{"compound": "RbPd2F5", "space_group": "#74", "method": "r2SCAN linear response", "energy width of the spin-wave dispersion from a linear-response (LR) calculation [meV]": 35, "Weiss constant θ from linear-response Jij [K]": -63}